Calculated properties

* rhombohedral Sr2SnI6 (R-3m): HSE06+D3 volume 45.8 Å³/atom
* monoclinic TiTaAl6 (C2/m): r2SCAN volume 15.6 Å³/atom